When the (0 0 1) surface of Ni<sub>3</sub>Pd<sub>2</sub> (C2/m) (film 10.9 angstroms in thickness) is calculated with PBE, the mean density of states in a window of roughly ±0.2 eV centred on E<sub>F</sub> is 1.584 states/eV per atom, the spin polarization P close to the Fermi level is -78.75 % and the largest local spin magnetic moment μ<sub>spin</sub> is 0.870 Bohr magnetons.

We ran RPBE on the (0 1 0) surface of Ag<sub>2</sub>CuSn (P2<sub>1</sub>/m) (film 9.1 angstroms in thickness) and found that its mean density of states in a window of roughly ±0.2 eV centred on E<sub>F</sub> is 0.261 states/eV per atom.

We ran WC on the (0 0 1) surface of AuSn<sub>2</sub> (I4/mmm) (film 12.9 angstroms in thickness) and found that its mean density of states in a window of roughly ±0.2 eV centred on E<sub>F</sub> is 0.380 states/eV per atom.

We ran r2SCAN on Cu3Au-type Ir<sub>3</sub>Sc and found that its mean density of states in a window of roughly ±0.2 eV centred on E<sub>F</sub> is 0.960 states/eV per atom and its Fermi velocity averaged over the Fermi surface is 4.159 10⁵ m/s.

We ran PBEsol on the (101) surface of TiSb2 (I4/mcm) (8.7 Å film) and found that its mean density of states in a window of roughly ±0.2 eV centred on E<sub>F</sub> is 0.675 states/eV per atom.

When the (0 0 1) surface of InSe<sub>4</sub>Ta<sub>4</sub>Te<sub>4</sub> (F-43m) (film 5.5 angstroms in thickness) is calculated with r2SCAN, the mean density of states in a window of roughly ±0.2 eV centred on E<sub>F</sub> is 0.793 states/eV per atom.

When a (001) surface slab of Ag<sub>2</sub>Al<sub>3</sub> (roughly 10 angstroms thick, using the ordered phase's crystallographic axes, outermost aluminum atoms replaced by tin) is calculated with PBE, the mean density of states in a window of roughly ±0.2 eV centred on E<sub>F</sub> is 0.337 states/eV per atom.

When the (1 0 0) surface of MoNTi (I-4m2) (film 6.4 angstroms in thickness) is calculated with PBE, the mean density of states in a window of roughly ±0.2 eV centred on E<sub>F</sub> is 0.892 states/eV per atom.

When B1 CNb is calculated with PBE, the mean density of states in a window of roughly ±0.2 eV centred on E<sub>F</sub> is 0.372 states/eV per atom and the Fermi velocity averaged over the Fermi surface is 8.005 10⁵ m/s.

We ran PBEsol on the (1 1 0) surface of IrNiSi<sub>2</sub> (Pmm2) (film 6.7 angstroms in thickness) and found that its mean density of states in a window of roughly ±0.2 eV centred on E<sub>F</sub> is 0.403 states/eV per atom.

We ran r2SCAN on the (0 1 0) surface of ordered NiP<sub>0.5</sub>As<sub>0.5</sub> (C2/m) (film 8.7 angstroms in thickness) and found that its mean density of states in a window of roughly ±0.2 eV centred on E<sub>F</sub> is 0.422 states/eV per atom.

When the (0 1 0) surface of ordered NiGe<sub>0.5</sub>Si<sub>0.5</sub> (P2<sub>1</sub>/m) (film 6.8 angstroms in thickness) is calculated with PBE, the mean density of states in a window of roughly ±0.2 eV centred on E<sub>F</sub> is 0.446 states/eV per atom.